According to HISS, iron monosilicide (FeSi) (Pm3̄m) has a DOS near EF (about ±0.2 eV) of 0.064 states/eV per atom.
According to r²SCAN, Sn₂Ge₈Se₅STe₄ (Amm2) has an average electron effective mass of 0.19 m_0.
According to r²SCAN, hafnium-site tantalum in Ru₃HfC (Pm3̄m) (1 out of 8) has a substitution energy of 1.13 eV.
At the r²SCAN level, Nb₄Ta₅Zr (P4/mmm) shows a DOS near EF (about ±0.2 eV) of 1.350 states/eV per atom.
According to GGA-PBEsol, Sn₂InSe₄ (I4̄2d) has a V/N of 27.5 Å³/atom.
At the PET-OMat-S (machine-learned potential) level, AuNiTaTi (P4mm) shows a wavenumber of the lowest-lying optical phonon at the Brillouin zone centre (negative if imaginary) of 105.2 cm-1.
At the HSE level, the (110) ZnRh₃Nb₂ surface (P4/mmm) (slab thickness = 8.1 Å) (remark: doubtful: it includes the strain energy of another functional's geometry) shows a surface energy of 2.27 J/m².
According to r²SCAN+rVV10, tellurium-site iodine (site 3 of 4) in Mo₂NbSe₂Te₄ (P3m1) (1 out of 16) has a substitution energy of 0.32 eV.
According to HISS, the (100) surface of ScAlO3 perovskite (Pnma) (7.8 Å film) has a calculated min. direct gap of 5.619 eV.
At the HSE level, the (112̄0) Zn₂Zr₃Sc₂ surface (R3m) (slab thickness = 7.2 Å) shows a DOS near EF (about ±0.2 eV) of 0.904 states/eV per atom.
According to HSE, the (100) AlCo₂YC surface (Cmcm) (slab thickness = 3.8 Å) (remark: doubtful) has a DOS near EF (about ±0.2 eV) of 0.338 states/eV per atom.
At the r²SCAN level, CdZnHg2Se3Te (Cm) shows a V/N of 29.0 Å³/atom.